{"compound": "diamond (C)", "system": "substitutional aluminum, defect conc. 1E20/cm3, q = +1, 2 unpaired e⁻, excl. free-carrier scattering", "method": "HSE06 (partly with r2SCAN force constants) + T-matrix and Boltzmann transport", "remark": "the same calculation in r2SCAN missed its lab check on dopants that give free carriers; leaves out scattering by the defect's spin or reorientation; rough, as its spin state depends on the k-points", "mean inverse phonon lifetime at 4 THz from the defect mass difference alone [ns⁻¹]": 0.067, "mean inverse phonon lifetime at 6 THz from the defect mass difference alone [ns⁻¹]": 0.39, "mean inverse phonon lifetime at 8 THz from the defect mass difference alone [ns⁻¹]": 1.5, "mean inverse phonon lifetime at 12 THz from the defect mass difference alone [ns⁻¹]": 16, "mean inverse phonon lifetime at 16 THz from the defect mass difference alone [ns⁻¹]": 92, "mean inverse phonon lifetime at 24 THz from the defect mass difference alone [ns⁻¹]": 55}
{"compound": "wurtzite ZnO", "space_group": "P63mc", "system": "hydrogen incorporated on the oxygen sublattice, defect charge +1, concentration 1e20 cm⁻³, carrier-phonon scattering not included", "method": "r2SCAN + T-matrix and Boltzmann transport", "remark": "this method missed its lab check on dopants that give free carriers; the longest shear waves are probably too slow; rough, as an atom is too loosely held to be harmonic", "mean inverse phonon lifetime at 0.5 THz from the defect mass difference alone [ns⁻¹]": 0.00063, "mean inverse phonon lifetime at 1 THz from the defect mass difference alone [ns⁻¹]": 0.0086}
{"compound": "B1 MgO", "system": "bismuth incorporated on the magnesium sublattice, defect charge +1, concentration 1e20 cm⁻³, carrier-phonon scattering not included", "method": "r2SCAN + T-matrix and Boltzmann transport", "remark": "this method missed its lab check on dopants that give free carriers", "mean inverse phonon lifetime at 2 THz from the defect mass difference alone [ns⁻¹]": 15, "mean inverse phonon lifetime at 3 THz from the defect mass difference alone [ns⁻¹]": 700, "mean inverse phonon lifetime at 4 THz from the defect mass difference alone [ns⁻¹]": 150, "mean inverse phonon lifetime at 6 THz from the defect mass difference alone [ns⁻¹]": 44, "mean inverse phonon lifetime at 8 THz from the defect mass difference alone [ns⁻¹]": 27, "mean inverse phonon lifetime at 12 THz from the defect mass difference alone [ns⁻¹]": 22}
{"compound": "diamond cubic Si", "space_group": "Fd-3m", "system": "Ta on Si's site, charge -1, 2 unpaired electrons, no free-carrier scattering, 1e20 defects/cm³", "method": "PBEsol (partly with r2SCAN force constants) + T-matrix and Boltzmann transport", "remark": "the same calculation in r2SCAN missed its lab check on dopants that give free carriers; leaves out scattering by the defect's spin or reorientation; from a small supercell, whose images affect the defect strongly", "mean inverse phonon lifetime at 1 THz from the defect mass difference alone [ns⁻¹]": 1.4, "mean inverse phonon lifetime at 1.5 THz from the defect mass difference alone [ns⁻¹]": 14, "mean inverse phonon lifetime at 2 THz from the defect mass difference alone [ns⁻¹]": 220, "mean inverse phonon lifetime at 3 THz from the defect mass difference alone [ns⁻¹]": 82, "mean inverse phonon lifetime at 4 THz from the defect mass difference alone [ns⁻¹]": 50, "mean inverse phonon lifetime at 6 THz from the defect mass difference alone [ns⁻¹]": 59}
{"compound": "zinc-blende AlAs", "space_group": "F-43m", "system": "S on As's site, charge +1, no free-carrier scattering, 1e20 defects/cm³", "method": "r2SCAN + T-matrix and Boltzmann transport", "remark": "this method missed its lab check on dopants that give free carriers", "mean inverse phonon lifetime at 0.5 THz from the defect mass difference alone [ns⁻¹]": 0.0050, "mean inverse phonon lifetime at 1 THz from the defect mass difference alone [ns⁻¹]": 0.084, "mean inverse phonon lifetime at 1.5 THz from the defect mass difference alone [ns⁻¹]": 0.46, "mean inverse phonon lifetime at 2 THz from the defect mass difference alone [ns⁻¹]": 1.7, "mean inverse phonon lifetime at 3 THz from the defect mass difference alone [ns⁻¹]": 14, "mean inverse phonon lifetime at 4 THz from the defect mass difference alone [ns⁻¹]": 39}
{"compound": "3C-SiC", "space_group": "F-43m", "system": "Bi on C's site, charge +1, no free-carrier scattering, 1e20 defects/cm³", "method": "PBEsol (partly with r2SCAN force constants) + T-matrix and Boltzmann transport", "remark": "the same calculation in r2SCAN missed its lab check on dopants that give free carriers", "mean inverse phonon lifetime at 2 THz from the defect mass difference alone [ns⁻¹]": 7.0, "mean inverse phonon lifetime at 3 THz from the defect mass difference alone [ns⁻¹]": 140, "mean inverse phonon lifetime at 4 THz from the defect mass difference alone [ns⁻¹]": 780, "mean inverse phonon lifetime at 6 THz from the defect mass difference alone [ns⁻¹]": 100, "mean inverse phonon lifetime at 8 THz from the defect mass difference alone [ns⁻¹]": 64, "mean inverse phonon lifetime at 12 THz from the defect mass difference alone [ns⁻¹]": 95}
{"compound": "α-Al2O3", "system": "tungsten incorporated on the aluminum sublattice, defect charge +3, concentration 1e20 cm⁻³, carrier-phonon scattering not included", "method": "PBEsol (partly with r2SCAN force constants) + T-matrix and Boltzmann transport", "remark": "the same calculation in r2SCAN missed its lab check on dopants that give free carriers", "mean inverse phonon lifetime at 2 THz from the defect mass difference alone [ns⁻¹]": 5.0, "mean inverse phonon lifetime at 3 THz from the defect mass difference alone [ns⁻¹]": 90, "mean inverse phonon lifetime at 4 THz from the defect mass difference alone [ns⁻¹]": 510, "mean inverse phonon lifetime at 6 THz from the defect mass difference alone [ns⁻¹]": 76, "mean inverse phonon lifetime at 8 THz from the defect mass difference alone [ns⁻¹]": 66, "mean inverse phonon lifetime at 12 THz from the defect mass difference alone [ns⁻¹]": 39}
{"compound": "ZnInGaO4", "space_group": "R3m", "system": "vanadium incorporated on the indium sublattice, ordered structure, +2 charge state, defect concentration 1×10²⁰ cm⁻³, electron-phonon scattering neglected", "method": "r2SCAN + T-matrix and Boltzmann transport", "remark": "this method missed its lab check on dopants that give free carriers; the change in the bonds probably reaches beyond the atoms calculated; the real, disordered material conducts heat much less well", "mean inverse phonon lifetime at 0.5 THz from the defect mass difference alone [ns⁻¹]": 0.0047, "mean inverse phonon lifetime at 1 THz from the defect mass difference alone [ns⁻¹]": 0.069, "mean inverse phonon lifetime at 1.5 THz from the defect mass difference alone [ns⁻¹]": 0.36, "mean inverse phonon lifetime at 2 THz from the defect mass difference alone [ns⁻¹]": 0.86, "mean inverse phonon lifetime at 3 THz from the defect mass difference alone [ns⁻¹]": 11, "mean inverse phonon lifetime at 4 THz from the defect mass difference alone [ns⁻¹]": 16}